When Au7ZnIn2Sb2 (I4/mmm) is calculated with r2SCAN, the bare plasma frequency ω<sub>pl</sub> is 5.79 eV, the rms band velocity at the Fermi level is 8.55 ×10⁵ m/s, the ρλ is 14.3 ×10⁻¹⁶ Ω m², the minimum plasma frequency is 3.04 eV, the ħω_p (max) is 6.76 eV and the ρλ product along the best axis is 10.7 ×10⁻¹⁶ Ω m².
We ran r2SCAN on Ni4CuAl5 (P4/mmm) and found that its bare plasma frequency ω<sub>pl</sub> is 6.37 eV, its rms band velocity at the Fermi level is 7.50 ×10⁵ m/s, its ρλ is 9.36 ×10⁻¹⁶ Ω m², its minimum plasma frequency is 5.76 eV, its ħω_p (max) is 6.66 eV and its ρλ product along the best axis is 8.55 ×10⁻¹⁶ Ω m².
We ran r2SCAN+U+rVV10 on Tl<sub>4</sub>CrBr<sub>7</sub> (C2/m) and found that its bare plasma frequency ω<sub>pl</sub> is 1.25 eV, its rms band velocity at the Fermi level is 3.41 ×10⁵ m/s, its ρλ is 127 ×10⁻¹⁶ Ω m², its minimum plasma frequency is 0.53 eV, its ħω_p (max) is 1.95 eV and its ρλ product along the best axis is 62.7 ×10⁻¹⁶ Ω m².
When BaYCoMnO<sub>5</sub> (Cm) is calculated with r2SCAN+U, the bare plasma frequency ω<sub>pl</sub> is 2.34 eV, the rms band velocity at the Fermi level is 5.01 ×10⁵ m/s, the ρλ is 46.1 ×10⁻¹⁶ Ω m², the minimum plasma frequency is 0.06 eV, the ħω_p (max) is 2.90 eV and the ρλ product along the best axis is 30.3 ×10⁻¹⁶ Ω m².
We ran r2SCAN on Ti<sub>9</sub>In<sub>3</sub>C<sub>2</sub> (P-3m1) and found that its bare plasma frequency ω<sub>pl</sub> is 1.73 eV, its rms band velocity at the Fermi level is 1.61 ×10⁵ m/s, its ρλ is 29.0 ×10⁻¹⁶ Ω m², its minimum plasma frequency is 1.66 eV, its ħω_p (max) is 1.87 eV and its ρλ product along the best axis is 25.4 ×10⁻¹⁶ Ω m².
When La3Pt8Cu (R3m) is calculated with r2SCAN, the bare plasma frequency ω<sub>pl</sub> is 3.51 eV, the rms band velocity at the Fermi level is 3.98 ×10⁵ m/s, the ρλ is 17.1 ×10⁻¹⁶ Ω m², the minimum plasma frequency is 3.38 eV, the ħω_p (max) is 3.58 eV and the ρλ product along the best axis is 15.7 ×10⁻¹⁶ Ω m².
When Y3Sc2 (R-3m) is calculated with r2SCAN, the bare plasma frequency ω<sub>pl</sub> is 2.19 eV, the rms band velocity at the Fermi level is 2.24 ×10⁵ m/s, the ρλ is 24.6 ×10⁻¹⁶ Ω m², the minimum plasma frequency is 1.31 eV, the ħω_p (max) is 2.52 eV and the ρλ product along the best axis is 18.8 ×10⁻¹⁶ Ω m².
When Nb<sub>4</sub>V<sub>2</sub>C<sub>3</sub>P<sub>3</sub> (C2/c) is calculated with r2SCAN, the bare plasma frequency ω<sub>pl</sub> is 3.51 eV, the rms band velocity at the Fermi level is 3.93 ×10⁵ m/s, the ρλ is 16.6 ×10⁻¹⁶ Ω m², the minimum plasma frequency is 3.42 eV, the ħω_p (max) is 3.64 eV and the ρλ product along the best axis is 15.4 ×10⁻¹⁶ Ω m².
We ran r2SCAN on Ti6PtZn5 (Cmmm) and found that its bare plasma frequency ω<sub>pl</sub> is 3.72 eV, its rms band velocity at the Fermi level is 3.84 ×10⁵ m/s, its ρλ is 14.6 ×10⁻¹⁶ Ω m², its minimum plasma frequency is 3.18 eV, its ħω_p (max) is 4.47 eV and its ρλ product along the best axis is 9.40 ×10⁻¹⁶ Ω m².
When Y6RuTe2 (P-62m) is calculated with r2SCAN+rVV10, the bare plasma frequency ω<sub>pl</sub> is 1.69 eV, the rms band velocity at the Fermi level is 2.02 ×10⁵ m/s, the ρλ is 37.8 ×10⁻¹⁶ Ω m², the minimum plasma frequency is 1.65 eV, the ħω_p (max) is 1.77 eV and the ρλ product along the best axis is 33.2 ×10⁻¹⁶ Ω m².
We ran r2SCAN on CrAl7 (Fm-3m) and found that its bare plasma frequency ω<sub>pl</sub> is 6.49 eV, its rms band velocity at the Fermi level is 8.24 ×10⁵ m/s, its ρλ is 10.3 ×10⁻¹⁶ Ω m² and its spin polarization of the current is -3 %.
When Y3Mn2Ni7 (R-3m) is calculated with r2SCAN, the bare plasma frequency ω<sub>pl</sub> is 2.27 eV, the rms band velocity at the Fermi level is 2.28 ×10⁵ m/s, the ρλ is 24.5 ×10⁻¹⁶ Ω m², the minimum plasma frequency is 2.11 eV, the ħω_p (max) is 2.56 eV and the ρλ product along the best axis is 19.5 ×10⁻¹⁶ Ω m².
When Ti<sub>4</sub>V<sub>2</sub>Zn<sub>3</sub>C<sub>3</sub> (C2/c) is calculated with r2SCAN, the bare plasma frequency ω<sub>pl</sub> is 2.71 eV, the rms band velocity at the Fermi level is 2.80 ×10⁵ m/s, the ρλ is 19.7 ×10⁻¹⁶ Ω m², the minimum plasma frequency is 2.20 eV, the ħω_p (max) is 3.00 eV and the ρλ product along the best axis is 16.4 ×10⁻¹⁶ Ω m².
We ran r2SCAN+U on BaNdMn<sub>2</sub>O<sub>5</sub> (P4/mmm) and found that its bare plasma frequency ω<sub>pl</sub> is 2.64 eV, its rms band velocity at the Fermi level is 6.63 ×10⁵ m/s, its ρλ is 46.5 ×10⁻¹⁶ Ω m², its minimum plasma frequency is 0.03 eV, its ħω_p (max) is 3.24 eV and its ρλ product along the best axis is 31.0 ×10⁻¹⁶ Ω m².
When Ca<sub>2</sub>Pd<sub>3</sub>GeSi<sub>4</sub> (P-4m2) is calculated with r2SCAN, the bare plasma frequency ω<sub>pl</sub> is 4.53 eV, the rms band velocity at the Fermi level is 6.59 ×10⁵ m/s, the ρλ is 17.2 ×10⁻¹⁶ Ω m², the minimum plasma frequency is 2.80 eV, the ħω_p (max) is 5.18 eV and the ρλ product along the best axis is 13.5 ×10⁻¹⁶ Ω m².
We ran r2SCAN on LaNi2Al (Pmma) and found that its bare plasma frequency ω<sub>pl</sub> is 3.69 eV, its rms band velocity at the Fermi level is 4.56 ×10⁵ m/s, its ρλ is 17.2 ×10⁻¹⁶ Ω m², its minimum plasma frequency is 3.39 eV, its ħω_p (max) is 3.89 eV and its ρλ product along the best axis is 15.7 ×10⁻¹⁶ Ω m².
We ran r2SCAN on Cu<sub>2</sub>AuSiS<sub>4</sub> (I-42m) and found that its bare plasma frequency ω<sub>pl</sub> is 2.25 eV, its rms band velocity at the Fermi level is 2.14 ×10⁵ m/s, its ρλ is 22.5 ×10⁻¹⁶ Ω m², its minimum plasma frequency is 1.90 eV, its ħω_p (max) is 2.41 eV and its ρλ product along the best axis is 19.4 ×10⁻¹⁶ Ω m².
We ran r2SCAN on La3Ir2Si4 (C2/m) and found that its bare plasma frequency ω<sub>pl</sub> is 2.82 eV, its rms band velocity at the Fermi level is 4.29 ×10⁵ m/s, its ρλ is 28.0 ×10⁻¹⁶ Ω m², its minimum plasma frequency is 2.42 eV, its ħω_p (max) is 3.10 eV and its ρλ product along the best axis is 24.4 ×10⁻¹⁶ Ω m².
When Sc<sub>2</sub>PdPtGa<sub>4</sub> (Amm2) is calculated with r2SCAN, the bare plasma frequency ω<sub>pl</sub> is 4.23 eV, the rms band velocity at the Fermi level is 5.58 ×10⁵ m/s, the ρλ is 16.0 ×10⁻¹⁶ Ω m², the minimum plasma frequency is 3.75 eV, the ħω_p (max) is 4.88 eV and the ρλ product along the best axis is 12.0 ×10⁻¹⁶ Ω m².
When Na<sub>5</sub>Sr<sub>3</sub> (P4/mmm) is calculated with r2SCAN, the bare plasma frequency ω<sub>pl</sub> is 3.93 eV, the rms band velocity at the Fermi level is 5.81 ×10⁵ m/s, the ρλ is 19.6 ×10⁻¹⁶ Ω m², the minimum plasma frequency is 3.88 eV, the ħω_p (max) is 3.96 eV and the ρλ product along the best axis is 19.3 ×10⁻¹⁶ Ω m².
We ran r2SCAN+rVV10 on Eu<sub>6</sub>In<sub>2</sub>NH (Fm-3m) and found that its bare plasma frequency ω<sub>pl</sub> is 1.65 eV, its rms band velocity at the Fermi level is 1.65 ×10⁵ m/s and its ρλ is 37.3 ×10⁻¹⁶ Ω m².
When Mg<sub>5</sub>Ga<sub>2</sub>Sn (I4/mcm) is calculated with r2SCAN, the bare plasma frequency ω<sub>pl</sub> is 4.78 eV, the rms band velocity at the Fermi level is 6.94 ×10⁵ m/s, the ρλ is 16.6 ×10⁻¹⁶ Ω m², the minimum plasma frequency is 4.65 eV, the ħω_p (max) is 5.02 eV and the ρλ product along the best axis is 16.3 ×10⁻¹⁶ Ω m².
When Y<sub>2</sub>AgZn<sub>4</sub>Ga<sub>3</sub> (P-4m2) is calculated with r2SCAN, the bare plasma frequency ω<sub>pl</sub> is 5.04 eV, the rms band velocity at the Fermi level is 7.62 ×10⁵ m/s, the ρλ is 15.8 ×10⁻¹⁶ Ω m², the minimum plasma frequency is 4.77 eV, the ħω_p (max) is 5.17 eV and the ρλ product along the best axis is 14.8 ×10⁻¹⁶ Ω m².
When YAuIn5 (P4/mmm) is calculated with r2SCAN, the bare plasma frequency ω<sub>pl</sub> is 5.69 eV, the rms band velocity at the Fermi level is 9.16 ×10⁵ m/s, the ρλ is 14.6 ×10⁻¹⁶ Ω m², the minimum plasma frequency is 4.97 eV, the ħω_p (max) is 6.02 eV and the ρλ product along the best axis is 13.3 ×10⁻¹⁶ Ω m².